DFT results

Task: estimate the scalar-relativistic r²SCAN result for a pair of neutral O and Y atoms in vacuum (lowest electronic state found, the interaction energy over the bare nuclei's repulsion) (remark: not checked against measurements).
Answer: screening function of the repulsive pair potential at 1 Å 0.00857, screening function of the repulsive pair potential at 1.1 Å 0.00488, screening function of the repulsive pair potential at 1.2 Å 0.00235, screening function of the repulsive pair potential at 1.3 Å 0.000543, screening function of the repulsive pair potential at 1.4 Å -0.000772 and screening function of the repulsive pair potential at 1.5 Å -0.00172

Task: estimate the DFT (r2SCAN) result for B migration by the vacancy mechanism in 4H-SiC (space group P63mc) (path: the lowest for long-range travel within one plane, on Si's site, paired with a vacancy of Si, charge 0) (remark: a rival form or path lies close; the supercell may bias an open shell's anisotropy; not checked against measurements).
Answer: diffusion barrier at -1.5% volume change under isotropic (hydrostatic) strain 6.661 eV, diffusion barrier at +1.5% volume change under isotropic (hydrostatic) strain 6.068 eV, Em at -2% biaxial (001) in-plane strain 6.863 eV, Em at +2% biaxial (001) in-plane strain 5.795 eV, lowest migration barrier over all orientations with uniaxial stress along [100] giving -1% strain 6.455 eV and lowest migration barrier over all orientations with uniaxial stress along [100] giving +1% strain 6.174 eV

Task: estimate the harmonic transition-state theory on RPBE//rev-vdW-DF2 result for the reaction cyclo[CH(SiI2)CHCHCHCH]* → cyclo[CH(SiI)CHCHCHCH]* + I* on Si-terminated CoSi2(111) (remark: the saddle has no imaginary mode on a rigid slab).
Answer: log₁₀ of the forward rate constant kf (s⁻¹) at 200 °C 13.0, log₁₀ of the forward rate constant kf (s⁻¹) at 300 °C 13.1, log₁₀ of the forward rate constant kf (s⁻¹) at 400 °C 13.1 and log10 of the reverse rate constant in s⁻¹ at 300 °C, per site at unit coverages 8.1

Task: estimate the scalar-relativistic r²SCAN result for a pair of neutral Be and S atoms in vacuum (lowest electronic state found, the interaction energy over the bare nuclei's repulsion) (remark: not checked against measurements).
Answer: screening function of the repulsive pair potential at 0.3 Å 0.238, screening function of the repulsive pair potential at 0.35 Å 0.196, screening function of the repulsive pair potential at 0.4 Å 0.160, screening function of the repulsive pair potential at 0.45 Å 0.132, screening function of the repulsive pair potential at 0.5 Å 0.109 and screening function of the repulsive pair potential at 0.6 Å 0.0762

Q: What does hybrid DFT (HSE06) give for the point defect Ag_Ga in InGaZnO4 (space group P2/m, #10) (Ga and Zn ordered in rows, charge -1, spin 1/2, about Cs symmetry, nucleus: O with 2 Zn at 1.91 Å, 1 Ga at 1.96 Å and 1 Ag at 2.23 Å, 2.23 Å from the atom with the most spin)?
A: The Fermi contact hyperfine coupling a_iso of ¹⁷O is -23.6 MHz, the anisotropic ¹⁷O hyperfine coupling constant b (A∥ = a + 2b) is -11.5 MHz, the ¹⁷O nuclear quadrupole coupling e²Qq/h is 0.47 MHz, the ηQ is 0.47, the local spin population from Voronoi analysis is 0.063 electrons and the local s-channel spin population (PAW-sphere projection) is 0.003 electrons.

Task: estimate the transition-state theory on rev-vdW-DF2//r²SCAN+rVV10 result for the reaction Ru(tmm)(CO)3 → Ru(tmm)(CO)2* + CO (Ru(tmm)(CO)3 = tricarbonyl(trimethylenemethane)ruthenium) at a full inhibitor layer of HCOOH (bound by HCOOH + OH* → CHO2* + H2O; 1.4 per nm²) on methylated amorphous SiO2 as a model for SiOCH, with 2.8 Si–CH3 nm⁻² and 1.4 OH nm⁻² (1.45 nm² cell, gas at 10 Pa) (remark: not checked against measurements; one patch of a glass that a learned potential made; the slab may have a lower form; with estimated vibrations).
Answer: Arrhenius activation energy of the gaseous product's desorption step, 250 °C 0.17 eV and log10 of the desorption rate constant of the gaseous product in s⁻¹ at 250 °C 12.4

Task: estimate the rev-vdW-DF2 result for cyclo[CH(SiH2)CHCHCHCH] adsorbed on Ru/Si-terminated CsCl-type RuSi(110).
Answer: shortest Si–Ru bond length between adsorbate and surface 2.40 Å, shortest bond from adsorbate Si to surface Si 2.65 Å, shortest H–Ru bond length between adsorbate and surface 1.75 Å, shortest C–Ru bond length between adsorbate and surface 2.27 Å, d_max(Si-H) within the adsorbate 1.72 Å and r(Si–C) within the adsorbate 1.96 Å

Q: What does DFT (r2SCAN) give for the point defect Br_O in bixbyite In2O3 (space group Ia-3, #206) (in its lowest form at each charge) (remark: not checked against measurements)?
A: The charge-state +2 relaxation volume, Fermi level pinned to the valence band edge is 17.7 Å3 and the relaxation volume of the defect with charge +2, electron chemical potential at the CBM is 28.5 Å3.

Q: What does ωB97M-V//r²SCAN+rVV10 give for the reaction N-H* + MoO2Cl2 → N-MoO2Cl* + HCl at a full inhibitor layer of acetic acid (bound by AcOH + NH2* → C2H3O2* + NH3; 4.3 per nm²) on amorphous Si3N4 film surface with NH2 and NH site densities of 4.3 and 4.3 nm⁻², respectively (1.16 nm² cell) (remark: not checked against measurements; its edge-sharing tetrahedra may be unusually reactive; one patch of a glass that a learned potential made; the slab has a lower form)?
A: The apparent barrier (transition state vs. separated reactants) is 0.54 eV, the activation energy from the adsorbed state is 1.62 eV, the energy change of reaction from isolated reactants to adsorbed products is -0.30 eV and the net reaction energy with reactants and products at infinite separation is 0.03 eV.

Task: estimate the r²SCAN+rVV10 result for wurtzite GaN with Y on 4.17% of the cation sites (stress-free, one quasi-random Ga46Y2N48 cell) (remark: not checked against measurements).
Answer: kt2 (electromechanical coupling) 2.3 %

Q: What does HSE06 on r²SCAN geometries give for a Zn atom (bonded to 4 O; 3.82 Å from the defect) at an O vacancy holding one H (charge +1; as H on metal; the missing O was bonded to 2 In, 1 Ga and 1 Zn; nearest metals In at 2.0 Å, In at 2.2 Å, Ga at 2.3 Å, Zn at 2.9 Å and Ga at 3.3 Å) in amorphous 3:1:2 indium-gallium-zinc oxide (remark: such values missed their lab check; a learned potential made the glass)?
A: The ⁶⁷Zn C_Q is -26.2 MHz.

Task: estimate the HSE06 on r²SCAN+rVV10 geometries result for HfO2 + 9.38 at.% Mg (cation basis), orthorhombic Pbca, antipolar, with 4.69% of O sites empty to balance the dopant charge (stress-free, one quasi-random Hf29Mg3O61 cell) (remark: not checked against measurements).
Answer: highest occupied electronic level measured from that of the polar Pca2_1 structure, with energies lined up at the anions -0.21 eV and ΔE_CBM vs polar Pca21 phase (anion alignment) 0.33 eV

Task: estimate the DD-PBE0 result for absorbed moisture (a single H2O, molecular or as two -OH groups) in amorphous indium-gallium-zinc oxide with a metal atom ratio of 2:1:3 (at a site beside a void where it rests at charge 0 as two hydroxyls, with O bonded to Zn at 1.97 Å, Zn at 2.08 Å, In at 2.26 Å, and O bonded to Ga at 1.84 Å, Zn at 2.04 Å, Fermi level at the conduction band minimum, against water vapour) (remark: a learned potential made the glass; not checked against measurements, and a related check on crystals missed; without dispersion; one site in one model).
Answer: energy required to form the defect in charge state 0 -0.79 eV

Task: estimate the r²SCAN+rVV10 result for SiBr4 adsorbed on the hydrogen-terminated Si0.5Ge0.5(100) surface with a (2×1) dimer reconstruction and a single H on each dimer atom (coverage 0.82 per nm², intact) (remark: one random arrangement of the alloy).
Answer: distortion energy of the surface on adsorption 0.01 eV, adsorbate distortion energy 0.00 eV, adsorbate-surface interaction energy relative to the deformed fragments -0.39 eV, adsorption energy contribution from nonlocal vdW correlation -0.33 eV, change in zero-point energy upon adsorption 0.01 eV and highest harmonic wavenumber of the adsorbate 485 cm^-1

Q: What does harmonic transition-state theory on optB88-vdW//rev-vdW-DF2 give for the decomposition of chemisorbed or physisorbed CH3CH(CH3)OH to surface-bound CH3CH(CH3)O and H on N/Ti-terminated TiN(100) (remark: the same calculation in rev-vdW-DF2 missed its lab check on barriers)?
A: The log₁₀ of the forward rate constant kf (s⁻¹) at 200 °C is 9.9, the log₁₀ of the forward rate constant kf (s⁻¹) at 300 °C is 10.4, the log₁₀ of the forward rate constant kf (s⁻¹) at 400 °C is 10.7, the log10 of the reverse rate constant in s⁻¹ at 300 °C, per site at unit coverages is 5.8 and the base-10 logarithm of the reactive sticking coefficient at 300 °C is 0.0.

Q: What does scalar-relativistic r²SCAN give for a single gas-phase pair of neutral He atoms (lowest electronic state found, spin-unrestricted)?
A: The difference between the numbers of majority- and minority-spin electrons at 0.5 Å is 0.00, the difference between the numbers of majority- and minority-spin electrons at 0.6 Å is 0.00, the difference between the numbers of majority- and minority-spin electrons at 0.7 Å is 0.00, the difference between the numbers of majority- and minority-spin electrons at 0.8 Å is 0.00, the difference between the numbers of majority- and minority-spin electrons at 0.9 Å is 0.00 and the difference between the numbers of majority- and minority-spin electrons at 1 Å is 0.00.

Q: What does rev-vdW-DF2//r²SCAN+rVV10 give for the reaction Ru(C6H6)(chd) → C12H13Ru* + H* (by C-H scission; Ru(C6H6)(chd) = (benzene)(1,3-cyclohexadiene)ruthenium) at a full inhibitor layer of bis(dimethylamino)dimethylsilane (bound by SiMe2(NMe2)2 → SiC6H17N2* + ½ H2; 1.9 per nm²) on clean (0001) surface of ruthenium (1.57 nm² cell) (remark: not checked against measurements; an unconfirmed saddle; the inhibitors move aside, over an unknown barrier)?
A: The apparent barrier (transition state vs. separated reactants) is 0.43 eV, the activation energy from the adsorbed state is 1.07 eV and the change in transition-state energy due to the inhibitor (inhibited − uninhibited, most favorable site on each) is 3.05 eV.

Task: estimate the rev-vdW-DF2 result for the loss of one H atom from adsorbed MoO(OH)Cl2 to the Mo(110) surface, leaving MoO2Cl2* and H*.
Answer: O-H bond length in the transition state (breaking bond) 1.21 Å, imaginary frequency of the transition state (magnitude, rigid slab) 1321 cm^-1, q_Bader(ads) at the TS -2.29 e and zero-point energy correction to the forward activation energy -0.18 eV

Q: What does DFT (r2SCAN) give for wurtzite-structure GaN containing 12.5 at.% strontium and 12.5 at.% titanium relative to total cations (stress-free, one quasi-random Ga36Sr6Ti6N48 cell, single domain) (remark: not checked against measurements)?
A: The piezoelectric coefficient e33 is 0.81 C/m², the piezoelectric coefficient e31 is -0.25 C/m², the piezoelectric coefficient e15 is -0.26 C/m² and the clamped-film piezoelectric coefficient e31,f is -0.54 C/m².

Q: What does HSE06 ΔSCF on r²SCAN+rVV10 geometries give for a surface Zn atom (bonded to 3 O, and to O of the adsorbate; 1.4 Å below the adsorbate-free surface's top heavy atom; one of 2 alike) beside reacted acetylacetone (enol) (split into C5H7O2 (on Zn) and H (on O)) on hydroxylated wurtzite ZnO(0001), with 5.6 bridging OH per nm² (coverage 0.92 per nm²) (remark: the slab has an unscreened polarization field; the slab's own field lowers the top's lines by roughly 0.2 eV against the substrate's; other products may be lower)?
A: The Zn 2p3/2 relative binding energy (substrate line set to zero) is 0.22 eV.

Task: estimate the r²SCAN + Boltzmann transport with electron-phonon scattering result for CrB-type NbB (axes c < a < b) (remark: this method missed its lab check on Hall coefficients for a constant mean free path).
Answer: 295 K ordinary Hall coeff. (low field, B along a, − for electrons, + for holes) -4.96 ×10⁻¹⁰ m³/C, ordinary RH (B ∥ b, B → 0, 295 K) -2.93 ×10⁻¹⁰ m³/C, low-field ordinary Hall coefficient RH at 295 K for B ∥ c -7.60 ×10⁻¹⁰ m³/C, ordinary ⟨RH⟩ (295 K, B → 0, orientation average) -5.16 ×10⁻¹⁰ m³/C and μ_Hall (295 K, e-ph scattering only, from direction-averaged quantities) 55 cm² V⁻¹ s⁻¹

Q: What does RPBE//rev-vdW-DF2 give for SiCl2CH2CHCH2* on Si-terminated IrSi(011) (setting with b < a < c) (remark: the same calculation in rev-vdW-DF2 missed its lab check; some starts fell apart, so it may be short-lived)?
A: The E_form using CH4, SiH4, HCl and H2 gases as references is 0.89 eV.

Task: estimate the PBEsol ΔSCF on r²SCAN+rVV10 geometries result for a C atom (in CH3O2; bonded to 2 H and 2 O) of reacted HCOOH (turned into CH3O2 (with H from the slab, on Si)) on silicon (100) surface in the 2×1 reconstruction with one hydrogen atom bonded to each dimer atom (coverage 0.85 per nm²) (remark: other products may be lower).
Answer: C 1s XPS binding energy referred to the vacuum level of the surface before adsorption and calibrated to a single measured peak 292.45 eV

Q: What does RPBE//r²SCAN+rVV10 give for the reaction HCl(g) → HCl(surface, split or whole) on rearranged bare monoclinic HfO2(001) after adsorption of 0.9 HCl/nm² (1.05 nm² cell) (remark: not checked against measurements)?
A: The integral reaction energy at this coverage, averaged from zero coverage is -1.95 eV.

Task: estimate the r²SCAN+rVV10 result for Hf0.5Zr0.5O2:Sc (Pca2₁, 18.8% cation-site substitution, 4.69% of O sites vacant for charge balance) (stress-free, one quasi-random Hf13Zr13Sc6O61 cell) (remark: not checked against measurements; the polar phase is strongly distorted; a more distorted form of the stress-free polar phase is lower).
Answer: ⟨ε∞⟩ 4.78

Q: What does DFT (r2SCAN) give for Al0.75Sc0.25N in the flat-layer P6_3/mmc-type hexagonal structure (planarity imposed), 12.5% of cation sites occupied by Lu (stress-free, one quasi-random Al30Sc12Lu6N48 cell) (remark: not checked against measurements)?
A: The total energy relative to the wurtzite structure is 105.7 meV per formula unit.

Task: estimate the CCSD(T)//ωB97X-D3(BJ) result for the reaction InF(OH)(g) → InF(g) + OH(g) (remark: not checked against measurements).
Answer: bond dissociation energy at 0 K 1.46 eV

Task: estimate the PBE0-D3(BJ) result for gaseous Mn2(CO)10.
Answer: electric dipole moment 0.00 D, HOMO eigenvalue -6.98 eV, calculated HOMO-LUMO separation 4.88 eV, ZPVE 234.6 kJ/mol, standard molar entropy at 298 K 653 J/(mol K) and strongest infrared absorption peak, harmonic wavenumber 2127 cm^-1

Q: What does DFT (PBEsol) give for Ag self-diffusion along the Σ5 (210)[001] symmetric tilt boundary in fcc Ag (remark: the same calculation in r2SCAN missed its lab check; may depend on the cell's width)?
A: The activation energy Q for diffusion parallel to [1-20], incl. any defect formation is 0.66 eV and the minimum activation energy over directions, referenced to bulk diffusion is -1.08 eV.

Task: estimate the hybrid DFT (HSE06) result for interstitial H near the Al2O3/GaN(0001) interface (0.6 Å into the amorphous Al2O3 from interface 1, the Ga face, (0001), of GaN against Al2O3, bonded to 1 O at charge +1, bonded to 1 Al at charge -1, Fermi level at the VBM of GaN, against H2 molecules) (remark: one site in one model; its depth differs with its charge; not checked against measurements).
Answer: formation energy of the +1 charge state -2.19 eV and formation energy of the -1 charge state 3.80 eV

Task: estimate the rev-vdW-DF2 result for CH3NCH2 adsorbed on Si-terminated MnP-type RhSi(011) (axes b < a < c).
Answer: change in zero-point energy upon adsorption 0.07 eV, Bader net charge Q_ads -0.11 e, ΔΦ_ads at an area of 1.58 nm² per adsorbate -0.89 eV and highest harmonic vibrational frequency of the adsorbate 3118 cm^-1

Task: estimate the r²SCAN+rVV10 result for the reaction Si-O + NH3 → Si-NH2 + H-O of one molecule with one Si-O bond in methylated silica glass (SiCOH) with equal numbers of methyl groups and Si atoms (simulation cell Si22C22O33H66) (at one 1.62 Å bond picked as typical, with the attacked Si bonded to 3 O and 1 C, and the leaving O to 2 Si at an angle of 150° to the bond) (remark: this method missed its lab check on reaction energies; the glass is a bond-switching model).
Answer: energy change on reaction, starting from the free gas and the gas-free glass (negative when favoured) 0.30 eV